TASK gives an O vacancy with added NH near the interface of amorphous HfO2 on amorphous In2O3 (2.4 Å into the amorphous In2O3 from interface 1) (remark: one site in one model; shallow levels aren't counted; the passivant doesn't stay bonded at the defect; includes a wider rearrangement of the stack; its depth differs with its charge) a stable charge state at the VBM of amorphous In2O3 of 4 e and a stable charge state with the Fermi level at the conduction band minimum of a-In2O3 of 0.00 e.